First-principles data

Q: What does rev-vdW-DF2 give for Ni(Me-amd)2 adsorbed on Ni/Si-terminated NiSi(010) (axes b < a < c) (Me-amd: N,N'-dimethylacetamidinate) (remark: the surface itself rearranges; some starts fell apart, so it may be short-lived)?
A: The longest carbon-carbon bond length in the adsorbate is 1.51 Å.